{"compound": "fluorine substituting for selenium in a free-standing 2H Janus WSSe single layer", "method": "dielectric-dependent range-separated hybrid r2SCAN", "highest stable charge [e]": 1, "lowest stable charge [e]": -1}
{"compound": "the gas-phase reaction Y(thd)3 → Y(thd)2 + thd", "system": "thd: 2,2,6,6-tetramethyl-3,5-heptanedionato", "method": "ωB97M-V//PBE0-D3(BJ)", "remark": "not checked against measurements; the functionals disagree widely; the program warned about an electronic state", "bond dissociation enthalpy at 298 K [kJ/mol]": 563.8, "Gibbs energy of reaction at 298 K and 1 bar [kJ/mol]": 501, "Gibbs energy of reaction at 500 K and 1 bar [kJ/mol]": 454, "Gibbs energy of reaction at 700 K and 1 bar [kJ/mol]": 408}